DFT results

An S atom (in CH3OS; bonded to O and C, and to 2 Mo of the surface) of reacted MeSO3H (split into CH3OS (on Mo), O (on Mo) and OH (on Mo)) on adsorbate-free Mo(110) (surface coverage 0.89 nm⁻²) was studied in r2SCAN+rVV10 (remark: other products may be lower), where its interatomic distance between bonded S and O atoms equals 1.60 angstrom, its interatomic distance between bonded S and C atoms equals 1.80 angstrom, its shortest S–Mo bond length to the surface equals 2.37 angstrom, its largest S(adsorbate)–Mo(surface) bond distance equals 2.40 angstrom and its height h above the top non-H atom of the adsorbate-free slab equals 1.9 angstrom.